PBE gives TiNb2Al8 (C2/m) an E_form of -0.3 eV/atom. PBEsol predicts that hexagonal ZnTe (P6422) has an E_form of -0.3 eV/atom. As measured, ZnTe (F-43m) has a formation enthalpy of -28.1 kcal/mol (298 K). r2SCAN gives cotunnite-type PbF2 an E_form of -2.6 eV/atom. As measured, it has a formation enthalpy of -664 kJ/mol (orthorhombic). PET-OMat-S+D3(BJ) (machine-learned potential) predicts that a 2D sheet of monoclinic Sb4SSeTe4 (Pm) (layer count 1) has an E_form of -0.1 eV/atom. PBE+D3(BJ) gives monoclinic SnGeO4 (P2/c) (remark: doubtful: it includes the strain energy of another functional's geometry) an E_form of -1.7 eV/atom. PET-MAD-S 1.6+D3(BJ) (machine-learned potential) gives InSbSeTe2 (R3m) an E_form of -0.4 eV/atom. PBE gives trigonal Cd2EuAs2 (P-3m1) an E_form of -0.6 eV/atom. PBEsol predicts that trigonal CuNiCo (P3m1) has an E_form of 0.1 eV/atom.